Computed values

Compound & Theory & Remark & ΔrE for separately adsorbed species [eV] \\
\hline
decomposition of surface-bound CCHCH2CCCH2CHC to surface-bound CCHCH2CCCHCHC and hydrogen adatom on Rh(211) & r²SCAN+rVV10//rev-vdW-DF2 & not checked against measurements; the slab's lower magnetic state isn't used & -0.62 \\
CH2NCH2CH2N* dissociation to CHNCH2CH2N* + H* on the NiAl(110) surface exposing both Al and Ni & optB88-vdW//rev-vdW-DF2 & not checked against measurements & 0.05 \\